Calculated properties

When a freestanding sheet of ZrSn4S10 (C2/m, monoclinic) (1 layer) is calculated with r²SCAN+D3(BJ)-ATM, the hole mass (harmonic mean over directions) is 0.387 m_e. We ran SG4 on SnTeS4 (C2/m, monoclinic) and found that its hole mass (harmonic mean over directions) is 0.632 m_e.